Computed values

PET-MAD-S 1.6 (machine-learned potential) predicts that PdSn₂ in Pnnm, no. 58 has a minimum optical phonon frequency ω_min at the Γ point (imaginary modes negative) of 43.75 1/cm.

r²SCAN+D4 predicts that ordered Ga₀.₅Al₀.₅As₀.₅Sb₀.₅ in P3m1, no. 156 (remark: doubtful: the gap is so narrow that the bands may be crossed or inverted) has a calculated electronic band gap of 0.1 eV.

GGA-PBEsol gives ordered Al₀.₅In₁.₅SiS in C2, no. 5 an effective mass of electrons of 0.09 m₀.

GW (G0W0 from r²SCAN) gives ordered In₀.₂₅Ga₀.₅Al₀.₂₅Sb in P-42m, no. 111 ((001)-plane biaxial strain: +2%) a calculated electronic band gap of 0.5 eV.

SCAN+rVV10 gives CdSnGeO₄ in Pmc2₁, no. 26 an effective mass of electrons of 1.56 m₀.

GGA-PBEsol gives Ag₂AlBSe₄ in I-4, no. 82 an elastic stiffness coefficient c44 of 14.90 GPa, a Poisson's ratio (Hill) of 0.386, a longitudinal wave speed c_L in a polycrystal of 4.148 km/s, a polycrystalline shear wave velocity of 1.785 km/s and a θ_D^el of 216.7 K.

GGA-PBEsol gives ScLiGa₂ in R-3m, no. 166 (lattice fixed to that of ScCuGa₂) an ab-plane ρ × λ of 15.53 10⁻¹⁶ Ω m² and a c-axis resistivity–mean free path product of 13.73 10⁻¹⁶ Ω m².

r2SCAN meta-GGA gives Li₅Ag in P-62m, no. 189 a crystal density of 2.215 g cm⁻³, an average distance from each atom to its closest neighbor of 2.845 Å, a unit-cell parameter a of 5.104 Å, a c lattice constant of 4.737 Å and an average distance from the Ag site to its 12 nearest neighbors of 2.903 Å.